Within r²SCAN+D3(BJ), a sheet of HfSe4Zr (C2/m, #12) (1 layer) is found to have a mh* (harmonic average over directions) of 0.197 m0.

Within optB86b-vdW, NiSiV(110) (F-43m, #216) (9.6 Å film) is found to have a magnetization M of 0.0 μB/atom.